r2SCAN+U run on mercury iron oxide (HgFe2O4) (Fd-3m) finished: magnetic moment per atom = 0.00 μB/atom
r2SCAN meta-GGA run on calcium hafnium oxide (Ca2Hf7O16) (R-3) finished: magnetic moment per atom = 0.00 μB/atom
vdW-DF-cx run on intermetallic Cu2Ag2Sn (R-3m) finished: magnetic moment per atom = 0.00 μB/atom
r2SCANh run on calcium tin sulfide (CaSn3S4) (R3) finished: magnetic moment per atom = 0.00 μB/atom
r2SCAN+U run on BeTi2B2O8 (I-42m) finished: magnetic moment per atom = 0.00 μB/atom
r2SCAN meta-GGA run on NaHf(CN2)N (Cmme) finished: magnetic moment per atom = 0.00 μB/atom
r2SCAN meta-GGA run on intermetallic TaZn3 (Pm-3m) finished: magnetic moment per atom = 0.00 μB/atom
HSE06 hybrid DFT run on Al2SiO5 (I41/amd) finished: magnetic moment per atom = 0.00 μB/atom
r2SCAN meta-GGA run on Ta2Nb2V7Ge (P3m1) finished: magnetic moment per atom = 0.00 μB/atom
r2SCAN meta-GGA run on Zr3BeB3N (R3m) finished: magnetic moment per atom = 0.00 μB/atom
r2SCAN+U run on titanium niobium vanadium oxide (TiNb2V2O6) (Cmcm) finished: magnetic moment per atom = 0.00 μB/atom
r2SCAN meta-GGA run on Al4Si3N8 (P3m1) finished: magnetic moment per atom = 0.00 μB/atom
r2SCAN meta-GGA run on Li2CuGe (F-43m) finished: magnetic moment per atom = 0.00 μB/atom
r2SCAN meta-GGA run on Sc3HfSi4O13N (C2/m) finished: magnetic moment per atom = 0.00 μB/atom
r2SCAN meta-GGA run on ZnGa4ON4 (Cmc21) finished: magnetic moment per atom = 0.00 μB/atom
r2SCAN+rVV10 run on Hg2GaTe3I (Cm) finished: magnetic moment per atom = 0.00 μB/atom
vdW-DF3-opt2 run on cesium calcium indium sulfide (CsCaInS3) (C2/c) finished: magnetic moment per atom = 0.00 μB/atom
r2SCAN meta-GGA run on intermetallic Mn2Fe3Ga3 (Pmmm) finished: magnetic moment per atom = 1.69 μB/atom
r2SCAN meta-GGA run on holmium nickel silicide (HoNi2Si2) (I4/mmm) (remark: 4f moments left out) finished: magnetic moment per atom = 0.00 μB/atom
r2SCAN+U run on Sr6YFe(BO3)6 (R-3) (remark: the magnetic order is undecided) finished: magnetic moment per atom = 0.16 μB/atom
r2SCAN+rVV10 run on Li2MgSiS4 (Pc) finished: magnetic moment per atom = 0.00 μB/atom
r2SCAN meta-GGA run on LiAl2O4H (P-3m1) finished: magnetic moment per atom = 0.00 μB/atom
r2SCAN meta-GGA run on HfZr5N5 (C2/m) finished: magnetic moment per atom = 0.00 μB/atom
r2SCAN meta-GGA run on intermetallic DyMg3 (Fm-3m) (remark: 4f moments left out) finished: magnetic moment per atom = 0.00 μB/atom